RPBE predicts that trigonal ZrLi₂F₆ (-0.5% biaxial strain in the (0001) plane) has a theoretical smallest direct gap of 7.045 eV.